Computed values

monoclinic VTa3O10 (space group Pm), -0.8% biaxial strain parallel to (001) | PBE | hole effective mass (harmonic mean over directions): 3.622 m_0 | strain energy per atom: 1.472 meV per atom | mean in-plane stress σ∥ (positive = tensile): -1.988 GPa
monoclinic ordered Ga0.2Al0.8Sb (space group Cm), under biaxial strain of +2.4% in the (100) plane, other dimensions fixed | PBE | hole effective mass (harmonic mean over directions): 0.096 m_0 | strain energy per atom: 12.10 meV per atom | mean in-plane stress σ∥ (positive = tensile): 2.550 GPa